Relaxed structures from a DFT study of In on Al's site near the interface of amorphous Al2O3 on amorphous InGa3Zn2O8

They can include metastable forms and reference structures, such as a clean host or a free molecule. Learned potentials proposed many of the starting structures, and made any amorphous part.

A periodic cell (Al51Ga30In11O158Zn20, charge -1, net moment 1 μB), relaxed in r2SCAN:
270
Lattice="11 0 0 0 11 0 0 0 25.3497" pbc="T T T"
Ga 8.366 3.971 0.234
O 7.862 9.373 0.23
O 0.322 9.974 0.29
In 2.482 3.898 0.403
Zn 7.525 0.318 0.741
Zn 3.586 0.714 0.697
O 5.634 7.146 0.714
Ga 5.523 5.211 0.97
Ga 3.419 7.328 1.014
Ga 9.593 9.144 0.961
O 8.96 5.528 1.131
O 5.755 3.18 1.193
O 3.668 5.459 1.154
O 1.524 7.782 1.232
In 0.002 6.246 1.338
O 8.924 2.868 1.599
O 0.327 1.054 1.748
O 2.964 2.319 1.679
Zn 10.877 2.929 1.661
O 3.302 10.123 1.718
Zn 1.445 9.764 1.918
O 8.97 10.596 2.13
O 6.243 0.355 2.203
O 0.725 4.484 2.371
O 9.851 7.848 2.374
Ga 6.022 2.108 2.625
O 5.994 5.492 2.803
Zn 8.31 6.432 2.77
O 3.939 7.828 2.764
O 7.237 8.014 3.08
Ga 10.275 0.428 3.158
Zn 8.695 3.686 3.3
Ga 5.618 7.273 3.324
Ga 3.857 9.882 3.441
Ga 2.799 2.04 3.462
In 7.278 10.023 3.491
O 0.371 9.886 3.605
O 7.263 2.476 3.934
O 4.627 2.553 3.862
Zn 4.745 4.585 3.915
O 0.935 6.745 3.852
Ga 10.717 8.12 3.99
O 2.861 0.362 4.112
Ga 1.242 4.827 4.102
O 9.979 1.921 4.257
O 8.713 5.272 4.302
Zn 2.787 7.152 4.303
O 5.41 9.781 4.409
O 1.737 2.961 4.598
O 3.082 5.234 4.676
O 8.676 10.711 4.909
O 2.943 8.928 5.016
O 5.149 7.224 5.149
Zn 1.61 10.377 5.134
Ga 8.293 1.549 5.205
Ga 5.46 2.461 5.569
O 5.881 4.268 5.62
O 10.053 8.03 5.667
O 0.503 4.722 5.84
Zn 10.688 2.924 5.868
Ga 4.607 8.855 5.968
O 6.632 1.146 6.086
In 7.801 5.012 6.207
Zn 4.795 5.866 6.404
O 8.731 2.895 6.488
In 2.423 3.875 6.553
Zn 10.739 6.345 6.618
O 4.02 2.429 6.739
In 9.122 9.605 6.692
O 0.573 10.313 6.702
O 4.519 10.453 6.992
O 7.084 9.172 7.19
O 0.934 2.468 7.433
Ga 6.302 10.819 7.365
O 9.174 5.769 7.498
O 1.329 7.064 7.492
O 6.317 6.014 7.635
Zn 1.53 0.619 7.738
O 3.646 5.098 7.751
O 4.219 8.046 7.764
Ga 0.854 8.763 7.778
O 8.85 0.282 8.05
Ga 4.436 1.916 8.45
In 8.023 2.232 8.466
O 10.116 8.914 8.507
O 6.118 1.162 8.688
Zn 2.9 6.724 8.69
Ga 3.86 9.779 8.673
In 6.196 7.825 8.759
O 3.137 0.735 8.901
Ga 5.446 4.833 8.93
O 2.038 9.501 8.93
O 7.121 4.008 9.109
Ga 0.36 2.737 9.209
Zn 8.776 5.136 9.256
O 9.639 3.228 9.515
O 5.483 9.685 9.63
O 0.244 0.878 9.718
O 4.51 3.292 9.662
Ga 9.597 10.905 9.749
O 1.63 3.957 9.784
O 4.868 6.312 9.939
Ga 9.521 7.912 9.93
O 7.797 7.317 9.978
Zn 1.89 0.03 10.355
O 10.098 6.237 10.356
Zn 6.309 0.217 10.546
O 8.207 0.973 10.547
O 2.174 6.938 10.631
Ga 3.085 3.346 10.805
O 9.809 9.473 11.009
In 0.793 5.415 11.134
O 3.003 9.826 11.326
O 2.459 1.763 11.526
In 9.136 2.567 11.621
Zn 7.833 6.3 11.715
Ga 4.407 6.389 11.725
O 0.007 3.505 11.95
Ga 2.205 8.318 11.894
O 5.318 1.026 12.022
O 3.508 4.691 12.02
O 8.251 4.46 12.12
O 6.069 6.904 12.381
Zn 3.666 0.203 12.504
O 10.289 1.079 12.816
Ga 1.067 1.565 12.778
Ga 9.859 9.096 12.847
O 3.499 7.486 12.971
O 8.514 7.815 12.975
O 0.648 8.33 13
O 0.636 5.635 13.264
Ga 6.192 1.868 13.354
O 1.952 0.074 13.488
Ga 6.744 8.243 13.492
O 8.031 2.117 13.609
O 5.997 3.682 13.6
Al 0.075 4.04 13.655
Zn 4.122 4.136 13.725
O 6.609 10.041 13.737
Al 7.833 4.083 13.79
O 1.308 2.849 14.052
Al 0.729 7.046 14.258
O 9.736 10.015 14.44
Ga 9.466 0.932 14.564
O 9.567 4.01 14.565
O 7.51 5.615 14.726
Al 3.759 7.507 14.794
O 4.227 5.71 14.977
O 5.538 1.359 15.07
O 5.787 7.627 15.055
O 3.392 9.307 15.063
Al 2.027 10.474 15.114
O 2.115 6.794 15.259
O 10.366 7.277 15.316
Al 6.512 10.852 15.269
O 3.336 3.421 15.467
Al 5.901 5.804 15.564
Al 8.793 6.499 15.666
Al 1.522 2.509 15.816
O 8.092 0.378 15.899
O 10.581 1.884 15.861
Al 2.606 5.131 15.855
Al 9.994 8.986 15.943
O 2.359 0.949 16.012
O 0.722 9.655 16.039
Al 4.837 2.684 16.119
O 0.93 4.275 16.106
O 8.305 8.214 16.073
Al 9.884 3.548 16.35
O 5.871 4.117 16.382
O 5.781 9.821 16.471
Al 6.624 8.223 16.695
Al 4.119 9.373 16.694
O 9.008 5.161 16.834
O 8.173 2.863 16.993
O 4.12 7.664 16.987
O 6.723 6.382 17.136
Al 7.351 4.421 17.295
Al 8.072 1.189 17.479
O 4.446 1.938 17.631
O 2.781 5.308 17.598
O 2.98 10.199 17.63
O 1.707 2.508 17.786
Al 1.228 9.615 17.767
Al 2.82 1.018 17.893
O 10.497 3.372 18.122
Al 2.975 6.988 18.146
O 10.292 9.102 18.107
Al 1.322 4.338 18.187
O 6.648 0.598 18.345
O 1.518 7.973 18.264
O 6.902 8.555 18.424
O 9.476 0.79 18.487
Al 0.08 1.749 18.53
O 0.307 5.768 18.538
O 1.006 0.178 18.608
Al 7.282 6.867 18.916
O 7.371 4.76 19.039
Al 10.861 7.429 18.988
In 9.495 4.922 19.09
Al 5.242 1.536 19.196
O 9.026 6.98 19.159
Al 6.468 10.046 19.387
Al 9.554 10.219 19.352
O 3.523 0.918 19.641
O 4.815 9.335 19.657
O 3.559 6.817 19.782
O 1.957 4.258 20.021
O 6.034 6.459 20.116
O 6.033 2.867 20.166
O 8.054 10.046 20.234
O 0.57 1.895 20.266
Al 1.079 0.14 20.499
Al 6.145 4.691 20.513
O 5.79 0.415 20.626
O 2.204 9.743 20.609
O 0.292 7.435 20.72
Al 4.985 7.833 20.664
Al 3.888 10.465 20.685
Al 3.018 5.491 20.781
O 10.536 10.303 20.786
O 9.889 4.619 21.037
Al 1.439 3.046 21.23
O 4.436 4.584 21.359
Al 6.591 1.754 21.503
Al 1.841 8.151 21.561
O 6.342 8.555 21.632
Al 0.239 5.804 21.716
O 3.698 8.237 21.91
Al 7.709 9.515 21.899
O 8.286 2.216 21.992
O 7.224 4.83 22.027
O 1.991 6.287 21.958
O 2.831 2.393 22.174
Al 8.774 3.958 22.207
O 1.1 0.393 22.292
O 0.763 4.044 22.483
O 4.008 10.913 22.504
Al 10.727 10.166 22.612
Al 4.205 3.389 22.658
O 9.204 9.034 22.735
O 7.161 0.026 22.872
O 5.699 2.453 22.859
Al 2.58 0.83 23.042
O 10.213 6.096 23.093
O 0.921 8.835 23.066
Al 6.654 5.762 23.447
O 5.074 6.358 23.408
Al 8.47 1.225 23.498
Al 4.285 7.877 23.505
Al 9.387 7.491 23.639
Al 5.441 10.749 23.567
O 10.022 0.458 23.877
O 9.292 3.802 23.922
O 7.686 7.093 24.027
Al 0.054 4.189 24.058
O 5.457 9.097 24.177
O 4.085 3.481 24.414
O 2.153 0.672 24.704
O 2.958 8.007 24.655
Al 5.748 2.579 24.773
O 6.694 4.57 24.823
Al 1.137 8.43 24.825
O 5.159 0.848 24.911
O 7.564 1.875 24.863
O 0.491 2.711 25.063
O 0.996 5.259 25.09
O 10.337 7.805 25.094
Al 6.678 8.171 25.085
Al 0.439 0.839 25.23

A periodic cell (Al51Ga30In11O158Zn20), relaxed in r2SCAN:
270
Lattice="11 0 0 0 11 0 0 0 25.3497" pbc="T T T"
Ga 8.366 3.96 0.248
O 7.859 9.372 0.249
O 0.312 9.975 0.31
In 2.49 3.9 0.407
Zn 7.51 0.309 0.743
Zn 3.584 0.712 0.697
O 5.651 7.159 0.761
Ga 5.53 5.217 0.976
Ga 3.411 7.33 1.023
Ga 9.59 9.141 0.973
O 5.767 3.178 1.208
O 3.673 5.463 1.163
O 8.954 5.517 1.157
O 1.518 7.779 1.241
In 10.992 6.245 1.328
O 8.928 2.862 1.622
O 2.966 2.32 1.686
Zn 10.882 2.935 1.667
O 3.298 10.134 1.737
O 0.331 1.06 1.759
Zn 1.447 9.756 1.925
O 6.246 0.351 2.22
O 8.967 10.588 2.155
O 0.713 4.495 2.388
O 9.851 7.839 2.384
Ga 6.025 2.104 2.636
O 5.994 5.487 2.817
Zn 8.312 6.424 2.794
O 3.929 7.831 2.775
O 7.246 8.002 3.135
Ga 10.281 0.428 3.155
Zn 8.678 3.687 3.309
Ga 5.613 7.273 3.314
Ga 2.8 2.037 3.466
Ga 3.854 9.885 3.456
In 7.278 10.015 3.503
O 0.367 9.883 3.611
O 4.629 2.552 3.872
Zn 4.745 4.582 3.922
O 0.942 6.747 3.89
O 7.258 2.463 3.961
Ga 10.718 8.117 3.997
O 2.86 0.366 4.131
Ga 1.239 4.832 4.113
O 9.981 1.893 4.283
O 8.708 5.254 4.331
Zn 2.796 7.15 4.326
O 5.408 9.785 4.422
O 1.734 2.956 4.603
O 3.084 5.221 4.692
O 8.652 10.696 4.947
O 2.936 8.934 5.032
O 5.121 7.224 5.147
Zn 1.601 10.381 5.136
Ga 8.296 1.534 5.226
Ga 5.474 2.457 5.569
O 5.885 4.266 5.636
O 10.043 8.023 5.669
Zn 10.696 2.912 5.872
O 0.507 4.707 5.856
Ga 4.6 8.856 5.977
O 6.637 1.151 6.122
In 7.793 4.995 6.236
Zn 4.784 5.869 6.407
O 8.747 2.871 6.513
In 2.43 3.861 6.546
Zn 10.733 6.336 6.615
O 4.032 2.431 6.74
In 9.116 9.59 6.71
O 0.545 10.311 6.689
O 4.518 10.449 7.002
O 7.081 9.169 7.207
O 0.948 2.449 7.441
Ga 6.296 10.812 7.386
O 9.178 5.751 7.508
O 1.345 7.059 7.452
O 6.303 6.023 7.638
Ga 0.85 8.747 7.748
Zn 1.519 0.584 7.757
O 3.636 5.092 7.751
O 4.208 8.046 7.784
O 8.852 0.259 8.087
Ga 4.439 1.916 8.452
In 8.03 2.217 8.489
O 10.121 8.854 8.478
O 6.119 1.164 8.703
Zn 2.877 6.709 8.7
Ga 3.854 9.78 8.684
In 6.181 7.824 8.772
O 3.142 0.738 8.896
Ga 5.435 4.832 8.926
O 2.017 9.538 8.881
O 7.118 4.004 9.055
Ga 0.365 2.731 9.208
Zn 8.771 5.127 9.27
O 9.649 3.225 9.533
O 5.49 9.698 9.624
O 0.242 0.876 9.722
O 4.503 3.296 9.658
O 1.614 3.951 9.804
Ga 9.587 10.932 9.792
O 4.859 6.302 9.949
Ga 9.516 7.902 9.919
O 7.789 7.323 9.972
Zn 1.899 0.034 10.354
O 10.071 6.227 10.378
Zn 6.304 0.229 10.557
O 8.204 1.006 10.561
O 2.102 6.924 10.598
Ga 3.079 3.339 10.809
O 9.8 9.473 10.987
In 0.755 5.386 11.179
O 3.012 9.795 11.28
O 2.457 1.737 11.488
In 9.172 2.59 11.661
Zn 7.855 6.311 11.721
Ga 4.439 6.363 11.746
Ga 2.199 8.293 11.863
O 5.309 1.017 12.028
O 0.02 3.515 12.046
O 3.523 4.675 12.021
O 8.215 4.455 12.092
O 6.087 6.907 12.383
Zn 3.668 0.162 12.495
Ga 1.061 1.532 12.744
O 10.288 1.03 12.779
Ga 9.866 9.111 12.837
O 3.499 7.478 12.945
O 8.521 7.831 12.959
O 0.643 8.333 12.972
O 0.678 5.643 13.278
Ga 6.195 1.858 13.359
O 1.955 0.03 13.456
Ga 6.754 8.247 13.501
O 8.037 2.103 13.593
O 5.997 3.672 13.6
Zn 4.118 4.111 13.732
O 6.608 10.044 13.738
Al 0.185 4.051 13.823
Al 7.835 4.091 13.778
O 1.403 2.767 14.004
Al 0.732 7.067 14.252
O 9.733 10.016 14.434
Ga 9.463 0.929 14.549
O 9.549 4.002 14.542
O 7.505 5.623 14.715
Al 3.762 7.511 14.775
O 4.217 5.709 14.958
O 5.54 1.359 15.073
O 5.781 7.628 15.051
O 3.407 9.307 15.055
Al 2.034 10.465 15.098
O 2.119 6.83 15.257
O 10.364 7.285 15.305
Al 6.51 10.849 15.276
O 3.339 3.425 15.481
Al 5.893 5.805 15.558
Al 8.792 6.502 15.655
O 10.585 1.889 15.828
Al 1.559 2.505 15.778
O 0.88 4.292 15.815
Al 2.574 5.143 15.816
O 8.092 0.382 15.897
Al 9.993 8.99 15.94
O 2.368 0.936 16.005
O 0.726 9.651 16.027
Al 4.842 2.687 16.123
O 8.301 8.217 16.064
Al 9.868 3.55 16.32
O 5.872 4.122 16.378
O 5.782 9.816 16.477
Al 6.626 8.221 16.699
Al 4.119 9.36 16.696
O 9.013 5.168 16.826
O 8.178 2.872 16.996
O 4.118 7.651 16.992
O 6.724 6.382 17.132
Al 7.35 4.433 17.291
Al 8.07 1.196 17.475
O 4.448 1.939 17.632
O 2.713 5.296 17.564
O 2.984 10.192 17.632
O 1.721 2.552 17.736
Al 1.228 9.618 17.758
Al 2.822 1.016 17.881
O 10.534 3.398 18.078
Al 2.958 6.975 18.136
O 10.294 9.117 18.105
O 6.651 0.606 18.348
Al 1.367 4.323 18.322
O 1.507 7.971 18.259
O 6.908 8.555 18.427
O 9.482 0.806 18.478
Al 0.082 1.758 18.498
O 1.022 0.201 18.581
O 0.338 5.75 18.612
Al 7.288 6.867 18.916
O 7.374 4.765 19.038
Al 10.862 7.432 18.999
In 9.496 4.912 19.078
O 9.037 6.975 19.141
Al 5.242 1.546 19.2
Al 9.552 10.232 19.348
Al 6.469 10.051 19.383
O 3.515 0.93 19.64
O 4.817 9.341 19.658
O 3.56 6.795 19.767
O 2.017 4.23 20.061
O 6.042 6.464 20.123
O 0.587 1.919 20.234
O 6.031 2.876 20.177
O 8.054 10.055 20.234
Al 1.09 0.157 20.481
Al 6.154 4.698 20.525
O 5.785 0.422 20.628
O 2.208 9.754 20.613
O 0.281 7.461 20.734
Al 4.988 7.839 20.659
Al 3.894 10.478 20.682
Al 3.038 5.504 20.817
O 10.543 10.325 20.775
O 9.888 4.624 21.032
Al 1.449 3.026 21.26
O 4.456 4.602 21.397
Al 6.594 1.758 21.509
Al 1.834 8.163 21.564
O 6.337 8.563 21.642
Al 0.224 5.816 21.714
O 3.696 8.214 21.908
Al 7.709 9.522 21.898
O 8.29 2.224 22.001
O 7.23 4.838 22.041
O 1.975 6.292 21.96
O 2.845 2.393 22.2
Al 8.781 3.967 22.216
O 1.099 0.426 22.277
O 0.753 4.039 22.486
O 4.01 10.905 22.509
Al 10.73 10.185 22.602
Al 4.219 3.389 22.677
O 9.207 9.046 22.732
O 7.164 0.032 22.878
O 5.708 2.449 22.875
Al 2.582 0.821 23.047
O 10.199 6.1 23.092
O 0.926 8.86 23.073
Al 8.475 1.231 23.504
Al 6.658 5.766 23.461
O 5.079 6.367 23.462
Al 4.283 7.884 23.511
Al 9.384 7.502 23.637
Al 5.445 10.749 23.571
O 10.029 0.465 23.882
O 9.295 3.801 23.936
O 7.688 7.101 24.038
Al 0.058 4.179 24.066
O 5.455 9.1 24.19
O 4.097 3.48 24.433
O 2.149 0.654 24.708
O 2.955 8.016 24.665
Al 5.755 2.576 24.787
O 6.7 4.574 24.84
Al 1.133 8.44 24.829
O 5.168 0.843 24.925
O 7.572 1.876 24.879
O 0.5 2.708 25.075
O 0.997 5.253 25.096
O 10.336 7.807 25.097
Al 6.674 8.17 25.095
Al 0.438 0.837 25.236

A periodic cell (Al51Ga30In11O158Zn20, charge +2), relaxed in r2SCAN:
270
Lattice="11 0 0 0 11 0 0 0 25.3497" pbc="T T T"
Ga 8.367 3.918 0.228
O 7.87 9.375 0.25
O 0.322 9.963 0.31
In 2.496 3.891 0.402
Zn 7.531 0.32 0.747
Zn 3.589 0.707 0.707
O 5.626 7.128 0.694
Ga 5.53 5.197 0.982
Ga 3.4 7.304 1.046
Ga 9.598 9.138 0.979
O 8.942 5.491 1.146
O 5.766 3.184 1.208
O 3.671 5.441 1.195
In 10.986 6.231 1.324
O 1.517 7.766 1.259
O 8.96 2.846 1.608
O 2.965 2.318 1.69
Zn 10.914 2.926 1.676
O 0.35 1.048 1.765
O 3.305 10.132 1.754
Zn 1.452 9.756 1.932
O 6.251 0.354 2.213
O 8.98 10.588 2.151
O 0.704 4.502 2.409
O 9.851 7.825 2.387
Ga 6.028 2.104 2.634
O 5.997 5.5 2.817
Zn 8.303 6.424 2.769
O 3.944 7.82 2.787
O 7.232 8.011 3.058
Ga 10.29 0.424 3.161
Zn 8.696 3.688 3.282
Ga 5.62 7.275 3.347
Ga 2.796 2.041 3.468
Ga 3.865 9.904 3.472
In 7.286 10.016 3.487
O 0.373 9.875 3.618
O 7.271 2.478 3.943
O 4.628 2.55 3.868
Zn 4.731 4.57 3.889
O 0.944 6.75 3.922
Ga 10.712 8.116 3.999
O 2.859 0.378 4.15
Ga 1.243 4.848 4.133
O 9.995 1.893 4.286
O 8.717 5.262 4.301
Zn 2.784 7.175 4.319
O 5.424 9.785 4.425
O 1.757 2.995 4.609
O 3.119 5.26 4.746
O 8.652 10.701 4.933
O 2.964 8.942 5.042
Zn 1.606 10.375 5.145
Ga 8.294 1.541 5.208
O 5.195 7.249 5.186
Ga 5.457 2.457 5.572
O 5.865 4.269 5.617
O 10.041 8.021 5.676
Zn 10.695 2.908 5.874
O 0.503 4.716 5.881
Ga 4.625 8.881 5.996
O 6.64 1.167 6.119
In 7.78 4.974 6.178
Zn 4.747 5.863 6.36
O 8.739 2.897 6.488
In 2.419 3.855 6.578
Zn 10.727 6.346 6.62
In 9.109 9.597 6.695
O 0.547 10.317 6.694
O 4.027 2.444 6.754
O 4.531 10.471 7.018
O 7.075 9.171 7.207
O 0.936 2.455 7.441
Ga 6.315 10.827 7.394
O 9.134 5.779 7.465
O 1.325 7.068 7.474
O 6.274 6.028 7.592
O 3.652 5.116 7.747
Zn 1.507 0.593 7.774
O 4.212 8.063 7.786
Ga 0.841 8.767 7.765
O 8.833 0.277 8.051
Ga 4.441 1.913 8.459
In 8.024 2.235 8.458
O 10.106 8.9 8.489
O 6.126 1.181 8.707
Zn 2.895 6.756 8.693
Ga 3.855 9.803 8.699
In 6.185 7.835 8.776
O 3.138 0.747 8.913
Ga 5.4 4.84 8.91
O 2.018 9.541 8.898
O 7.108 4.053 8.993
Ga 0.351 2.751 9.215
Zn 8.774 5.164 9.257
O 9.624 3.247 9.495
O 5.497 9.702 9.632
O 0.234 0.888 9.705
O 4.508 3.304 9.655
Ga 9.587 10.921 9.748
O 1.635 3.965 9.759
O 4.868 6.319 9.927
O 7.811 7.251 9.931
Ga 9.518 7.913 9.923
O 10.143 6.245 10.286
Zn 1.888 0.064 10.373
O 8.208 0.999 10.533
Zn 6.309 0.232 10.564
O 2.183 6.955 10.608
Ga 3.08 3.35 10.801
O 9.78 9.482 10.982
In 0.811 5.428 11.125
O 3.014 9.833 11.29
O 2.446 1.772 11.514
In 9.142 2.574 11.626
Zn 7.807 6.311 11.725
Ga 4.393 6.398 11.718
O 0.007 3.525 11.92
Ga 2.205 8.335 11.881
O 5.305 1.045 12.011
O 3.493 4.702 12.005
O 8.243 4.472 12.087
O 6.053 6.938 12.351
Zn 3.676 0.19 12.507
O 10.293 1.093 12.798
Ga 1.073 1.571 12.785
Ga 9.852 9.107 12.827
O 8.5 7.836 12.933
O 3.485 7.494 12.957
O 0.639 8.338 12.963
O 0.64 5.647 13.24
Ga 6.184 1.888 13.343
O 1.953 0.07 13.465
Ga 6.733 8.27 13.477
O 8.028 2.133 13.58
O 5.993 3.705 13.565
Al 0.071 4.055 13.631
Zn 4.116 4.15 13.715
O 6.604 10.066 13.715
Al 7.83 4.098 13.77
O 1.304 2.869 14.041
Al 0.73 7.059 14.234
O 9.738 10.03 14.412
O 9.566 4.022 14.543
Ga 9.464 0.947 14.551
O 7.512 5.631 14.703
Al 3.752 7.516 14.784
O 4.224 5.722 14.961
O 5.787 7.642 15.034
O 3.385 9.318 15.039
O 5.537 1.378 15.052
Al 2.017 10.479 15.099
O 2.108 6.802 15.248
O 10.362 7.29 15.283
Al 6.513 10.871 15.253
O 3.33 3.432 15.457
Al 5.901 5.816 15.543
Al 8.794 6.509 15.648
O 10.581 1.894 15.843
Al 1.521 2.513 15.807
Al 2.604 5.141 15.845
O 8.096 0.396 15.882
Al 9.99 8.998 15.908
O 2.36 0.949 15.997
O 0.715 9.66 16.033
Al 4.836 2.699 16.106
O 0.924 4.282 16.117
O 8.307 8.227 16.056
Al 9.892 3.56 16.334
O 5.877 4.128 16.356
O 5.784 9.839 16.456
Al 6.624 8.238 16.674
Al 4.118 9.391 16.662
O 9.018 5.176 16.826
O 8.185 2.878 16.991
O 4.12 7.681 16.962
O 6.725 6.395 17.118
Al 7.352 4.433 17.275
Al 8.085 1.201 17.466
O 4.452 1.95 17.617
O 2.774 5.319 17.591
O 2.99 10.2 17.631
O 1.707 2.5 17.778
Al 1.23 9.62 17.76
Al 2.83 1.023 17.881
O 10.507 3.378 18.118
Al 2.984 7.001 18.123
O 10.294 9.099 18.119
Al 1.327 4.323 18.168
O 6.658 0.615 18.34
O 1.518 7.974 18.269
O 6.902 8.565 18.409
O 9.475 0.788 18.492
Al 0.084 1.745 18.532
O 1.01 0.172 18.616
O 0.322 5.761 18.604
Al 7.279 6.872 18.891
O 7.361 4.785 19.024
Al 10.848 7.446 18.957
In 9.483 4.903 19.084
Al 5.251 1.563 19.181
O 9.034 6.973 19.151
Al 6.479 10.068 19.354
Al 9.551 10.216 19.358
O 3.536 0.938 19.63
O 4.848 9.337 19.709
O 3.591 6.817 19.758
O 1.975 4.235 20.003
O 6.06 6.485 20.137
O 6.034 2.889 20.168
O 8.042 10.014 20.246
O 0.569 1.89 20.272
Al 1.082 0.134 20.501
Al 6.159 4.705 20.516
O 5.795 0.431 20.622
O 2.239 9.753 20.631
Al 3.029 5.478 20.726
O 0.269 7.448 20.718
Al 4.974 7.821 20.679
Al 3.92 10.516 20.684
O 10.542 10.28 20.792
O 9.883 4.602 21.033
Al 1.449 3.036 21.228
O 4.438 4.607 21.374
Al 6.59 1.771 21.5
Al 1.848 8.192 21.578
Al 0.201 5.77 21.712
O 6.33 8.534 21.706
O 1.95 6.311 21.85
O 3.694 8.176 21.943
Al 7.711 9.524 21.924
O 8.285 2.21 21.998
O 7.23 4.832 22.034
O 2.835 2.388 22.185
Al 8.772 3.947 22.212
O 1.099 0.389 22.298
O 0.782 4.062 22.477
O 4.018 10.903 22.514
Al 10.727 10.173 22.626
Al 4.208 3.389 22.661
O 9.206 9.039 22.749
O 7.165 0.022 22.893
O 5.699 2.451 22.865
Al 2.582 0.82 23.049
O 10.202 6.107 23.083
O 0.923 8.83 23.078
O 5.087 6.36 23.432
Al 8.476 1.225 23.506
Al 6.676 5.755 23.462
Al 4.291 7.883 23.548
Al 9.388 7.496 23.649
Al 5.448 10.762 23.584
O 10.027 0.458 23.894
O 9.31 3.791 23.922
O 7.692 7.093 24.045
Al 0.073 4.157 24.064
O 5.468 9.102 24.19
O 4.095 3.495 24.419
O 2.161 0.648 24.714
O 2.955 7.992 24.683
Al 5.751 2.589 24.778
O 6.699 4.557 24.827
Al 1.135 8.425 24.843
O 5.168 0.856 24.931
O 7.576 1.891 24.877
O 0.516 2.698 25.073
O 1 5.245 25.092
O 10.339 7.793 25.109
Al 6.691 8.173 25.101
Al 0.448 0.827 25.241
